First-principles data

Crystal, Symmetry, System, Functional, Remark, Result
Ni2Ti3W, P4/mmm, -, PBEsol, -, K0 179 GPa
Rh2Sn3Ge, Fmm2, -, rev-vdW-DF2, doubtful: it includes the strain energy of another functional's geometry, formation energy -0.21 eV atom⁻¹
LiRhSnZr, F-43m, -, PBEsol+DMFT, -, largest local d moment surviving at long times in the paramagnet 0.000 μ_B; largest instantaneous d-shell magnetic moment 1.187 μ_B
La2W4SiGe3C2, I4mm, -, r2SCAN, -, mean density of states in a window of roughly ±0.4 eV centred on EF 0.404 states/eV per atom
Li2HfCl6 (lithium hexachlorohafnate), R-3, -3% uniaxial strain along [11-20], rVV10, without LO-TO splitting, highest-frequency Γ mode without LO–TO splitting 326 cm^-1
Al3InSb5Tl, Imm2, -, PBEsol, -, mean atomic volume 31.6 Å³ per atom
Mg6TiO8, Fm-3m, -, r²SCAN+rVV10, doubtful, electron effective mass m* 3.01 m_0
Mn5Si, Cmmm, -, PBEsol, -, net spin moment 0.51 μB per atom